Calculated properties

We ran BEEF-vdW on a neutral H interstitial in Ga5AlAs2Sb4 in Pmm2 (24-atom cell, from the pure elements) (remark: doubtful: it includes the strain energy of another functional's geometry) and found that its formation energy is 1.6 eV.
We ran r2SCAN meta-GGA on a neutral Te vacancy in Au2AgAlTe4 in I-42m (32-atom cell, from the pure elements) and found that its formation energy is 1.3 eV.
When a neutral Pt vacancy (VPt) (5-fold site) in AgBa₂Pt₃Sn₄ in P4̄m2 (supercell size: 30 atoms, reference: pure elements) is calculated with DFT (PBEsol), the formation energy is 2.0 eV.
When a neutral P-on-As antisite in InAl3P3As in C2 (48-atom cell, from the pure elements) is calculated with MACE-MPA-0 (machine-learned potential), the formation energy is -0.3 eV.
When a neutral Sn vacancy (VSn) (next to 3 Si and 1 Sn) in ordered Sn₀.₁₈₇₅Ge₀.₀₆₂₅Si₀.₇₅ in Cm (supercell size: 32 atoms, reference: pure elements) is calculated with DFT-LDA (remark: doubtful: it includes the strain energy of another functional's geometry), the formation energy is 0.8 eV.
When neutral antisite S on the Se sublattice (SSe) (site 3 of 3) in Hf₂S₅Se₃Zr₂ in Pm (supercell size: 24 atoms, reference: pure elements) is calculated with HSE06+D3(BJ) (remark: doubtful: it includes the strain energy of another functional's geometry), the formation energy is -0.5 eV.
When a neutral Ga vacancy (VGa) (site 1 of 4) in Ga₅Ti₃ in Pmmm (supercell of 32 atoms, under gallium-rich conditions) is calculated with r2SCAN+SOC (remark: doubtful: it includes the strain energy of another functional's geometry), the formation energy is 1.0 eV.
We ran HSE06 hybrid DFT on a neutral B vacancy (site 1 of 2) in YbAl3B4O12 in R32 (40-atom cell, from the pure elements) (remark: doubtful: it includes the strain energy of another functional's geometry) and found that its formation energy is 12.3 eV.
When a neutral Cd vacancy in CdHgZn2S4 in P-42m (32-atom cell, from the pure elements) is calculated with r2SCAN meta-GGA, the formation energy is 4.0 eV.
We ran MACE-MPA-0 (machine-learned potential) on a neutral V vacancy in V2PdCu in P4/mmm (32-atom cell, from the pure elements) and found that its formation energy is 1.6 eV.
We ran HSE06 hybrid DFT on neutral antisite Rh on the P sublattice (RhP) (next to 3 Rh) in La₂P₂PtRh in P3m1 (supercell size: 54 atoms, reference: pure elements) (remark: doubtful: it includes the strain energy of another functional's geometry) and found that its formation energy is 3.0 eV.
When a neutral F interstitial in AlSeO4F in P-1 (28-atom cell, from the pure elements) is calculated with r2SCAN meta-GGA, the formation energy is 1.1 eV.
When a neutral Ga vacancy (site 6 of 7) in InGa7As2Sb6 in P1 (32-atom cell, from the pure elements) is calculated with r2SCAN meta-GGA (remark: doubtful), the formation energy is 2.7 eV.
When a neutral N interstitial defect (Nᵢ) in Ir₃Mo₂Rh₃ in P6̄m2 (supercell size: 24 atoms, reference: pure elements) is calculated with r2SCAN meta-GGA, the formation energy is 2.3 eV.
We ran HSE06 hybrid DFT on a neutral Pd vacancy (Vac_Pd) in CPd₂V₂ in R3̄m (supercell size: 35 atoms, reference: pure elements) (remark: doubtful: it includes the strain energy of another functional's geometry) and found that its formation energy is 2.2 eV.
When a neutral Co vacancy (VCo) (site 1 of 2) in Al₄Co₂CuRu in P4/mmm (supercell size: 32 atoms, reference: pure elements) is calculated with HSE06 hybrid DFT (remark: doubtful: it includes the strain energy of another functional's geometry), the formation energy is 0.3 eV.
When a neutral P interstitial in Al3PAsSb in C2221 (24-atom cell, from the pure elements) is calculated with HSE06 hybrid DFT (remark: doubtful: it includes the strain energy of another functional's geometry), the formation energy is 2.8 eV.
When neutral antisite Se on the P sublattice (SeP) in GaP₃Se₄Y₈ in R3̄m (supercell size: 32 atoms, reference: pure elements) is calculated with HSE06 hybrid DFT (remark: doubtful: it includes the strain energy of another functional's geometry), the formation energy is -0.2 eV.
When a neutral Si vacancy in Pd2Si in P4/nmm (24-atom cell, Si-rich) is calculated with r2SCAN meta-GGA, the formation energy is 2.3 eV.
We ran HSE06 hybrid DFT on a neutral Ni vacancy (next to 8 Al and 4 Ni) in TiPtNi3Al5 in P1 (30-atom cell, from the pure elements) (remark: doubtful: it includes the strain energy of another functional's geometry) and found that its formation energy is 1.4 eV.
We ran SevenNet-l3i5 (machine-learned potential) on a neutral Zn-on-Ni antisite (11-fold site) in ZrNi5Zn7 in C2 (26-atom cell, from the pure elements) and found that its formation energy is 0.3 eV.
We ran r2SCAN meta-GGA on a neutral Zr vacancy (VZr) (4-fold site) in MgRhZr₂ in P4mm (supercell size: 32 atoms, reference: pure elements) and found that its formation energy is 4.0 eV.
When a neutral Te vacancy in Zn3S2Te in Imm2 (30-atom cell, from the pure elements) is calculated with PET-OMat-S+D3(BJ) (machine-learned potential), the formation energy is 2.5 eV.
When neutral antisite Bi on the Te sublattice (BiTe) (next to 2 Bi and 1 Sb) in a sheet of Bi₂S₃Sb₂Te₃ (supercell size: 20 atoms, reference: pure elements) is calculated with SevenNet-l3i5+D3(BJ) (machine-learned potential), the formation energy is 0.8 eV.